amorphous InGaZnO4 cooled from the melt at 270 K/ps, O atom (bonded to 2 Ga and 1 Zn at 1.86 to 1.97 Å), defect-free, melt-quenched sample 4 by HSE06 on r2SCAN geometries (remark: such values missed their lab check; a learned potential made the glass) => ¹⁷O quadrupolar coupling constant C_Q 4.77 MHz
amorphous In-Ga-Zn-O (In:Ga:Zn = 3:1:1), O atom (bonded to 2 In and 1 Ga at 1.81 to 2.14 Å), defect-free, melt-quenched sample 3 by LAK on r2SCAN geometries (remark: such values missed their lab check; a learned potential made the glass) => ¹⁷O quadrupolar coupling constant C_Q 4.71 MHz